Crystal & Space group & Method & Enthalpy of formation [eV per atom] \\
\hline
ThRuGe$_2$ & Pnma, #62 & GGA-PBEsol & -0.70 \\